compound  symmetry  system  method  remark  result  measured
AlTiO3  R-3, rhombohedral  -  DFT (PBEsol)  -  net moment 0.20 μB per atom  -
Y$_{2}$Ag$_{2}$Se$_{3}$S  No. 8  at p = 6 GPa  DFT (r2SCAN)  -  lowest optical phonon at the zone centre (negative if imaginary) 33.97 cm⁻¹; mean electronic relative permittivity 7.696; long-wavelength refractive index (mean over directions) 2.774  -
Zr$_{2}$GaC  No. 166  -  DFT (LDA)  -  volume 16.0 Å³ per atom  -
Ga2Sc3N5  R3m  on the lattice of Ga2Al3N5  HSE12+SOC  -  calculated band gap 4.52 eV  -
layered hexagonal MgMoN$_{2}$  -  ε_[0001] = +1%, uniaxial  DFT (PBEsol)  -  static permittivity 15.6  -
ZrS$_{2}$  No. 29  -  MACE-MPA-0 (machine-learned potential)  -  energy of formation -1.40 eV per atom  ZrS2 (P-3m1): formation enthalpy -135.3 kcal/mol (298 K)
2H-VTe$_{2}$  -  -  r²SCAN+rVV10+SOC  -  density of states within about 0.2 eV of the Fermi level 0.162 states/eV per atom; largest spin moment on one atom 1.231 μB; largest orbital moment on one atom, in size 0.011 μB  -
InAl2N3  I-4m2  -1.5% uniaxial strain along [110]  PET-MAD-S 1.6 (machine-learned potential)  -  volume 11.9 Å³ per atom  -
HfSiC2  Pmc21  -  DFT (PBEsol)  doubtful: the gap is so narrow that the bands may be inverted  mean electron mass 0.60 electron masses  -
LaPdP  No. 216  -  DFT (r2SCAN)  -  hole mass (harmonic mean over directions) 0.219 m_e  -
marcasite FeTe$_{2}$  No. 58  -  DFT (r2SCAN)  -  shear modulus (Hill average) 80.29 GPa; Young's modulus (Hill average) 189.1 GPa; Poisson's ratio (Hill average) 0.178; longitudinal speed of sound in a polycrystal 5.016 km/s; transverse speed of sound in a polycrystal 3.140 km/s  -
BiI6InRb2  R-3  (11-20)-plane biaxial strain: -1.2%  DFT (r2SCAN)  without LO-TO splitting  top optical phonon 111 cm⁻¹  -
L11 CuNi  R-3m  -  optB88-vdW  doubtful  net moment 0.08 μB per atom  -
RbAuC$_{2}$  No. 123  -4.5% axial strain along [001] at fixed cross-section  DFT (r2SCAN)  -  calculated smallest direct gap 1.911 eV  -
HgPbCl$_{6}$  No. 148  -  optB88-vdW  -  shear modulus (Hill average) 9.44 GPa; Young's modulus (Hill average) 25.52 GPa; elastic constant C11 40.86 GPa; elastic constant C12 22.87 GPa; elastic constant C13 21.86 GPa  -
GaPSSe$_{3}$  No. 1  -  DFT (r2SCAN)  -  lowest optical phonon at the zone centre (negative if imaginary) 61.26 cm⁻¹  -
TaAgAl  No. 74  -  DFT (r2SCAN)  without LO-TO splitting  top optical phonon 474 cm⁻¹  -
Hf$_{3}$VCN$_{2}$  No. 107  -  DFT (PBEsol)  -  energy of formation -1.17 eV per atom  -
VW  No. 221  -  DFT (LDA)  -  volume 13.8 Å³ per atom  -
BaHBrCl  No. 6  (001) in-plane biaxial strain of +1%, no out-of-plane cell relaxation  DFT (r2SCAN)  -  energy relative to the unstrained cell 1.134 meV/atom; mean in-plane stress, positive in tension 0.655 GPa  -
In$_{2}$NAs  No. 156  (10$\bar{1}$0) in-plane biaxial strain of +3%, no out-of-plane cell relaxation  PET-MAD-S 1.6 (machine-learned potential)  -  energy relative to the unstrained cell 21.30 meV/atom; mean in-plane stress, positive in tension 4.962 GPa  -
ordered Cd$_{0.25}$Zn$_{0.75}$Se  No. 160  -  r²SCAN+D3(BJ)  -  volume 23.8 Å³ per atom  -
ordered La$_{2}$Se$_{1.5}$S$_{1.5}$  No. 26  -  hybrid DFT (HSE06)  -  volume 26.6 Å³ per atom  -
In$_{2}$S$_{2}$Se  No. 166  -  rVV10  -  volume 24.2 Å³ per atom  -
Ga$_{5}$N$_{2}$As$_{3}$  No. 44  -  DFT (LDA)  -  volume 17.1 Å³ per atom  -
TiTaCr$_{4}$  No. 216  -  DFT (LDA)  -  volume 12.9 Å³ per atom  -
LaGaSe$_{2}$  No. 4  -  HISS+SOC  -  mean electron mass 0.36 electron masses  -
K4H4TeSSe2  Cm  -  DFT (r2SCAN)  -  mean electron mass 0.41 electron masses  -
Cd$_{3}$Hg$_{2}$Zn$_{2}$Se$_{7}$  No. 160  -  PET-OMat-S (machine-learned potential)  without LO-TO splitting  top optical phonon 207 cm⁻¹  -
MoVS2Se2  P3m1  at 2 GPa  HSE12s  -  largest spin moment on one atom 1.187 μB  -
SrSb2SnO6  R3  +4.5% uniaxial strain along [0001]  hybrid DFT (HSE06)  -  calculated smallest direct gap 4.404 eV  -
TaNiCuZn  No. 216  -  PET-OMat-S (machine-learned potential)  -  shear modulus (Hill average) 44.60 GPa; Young's modulus (Hill average) 122.9 GPa; elastic constant C11 189.9 GPa; elastic constant C12 157.3 GPa; elastic constant C44 85.05 GPa; Poisson's ratio (Hill average) 0.378  -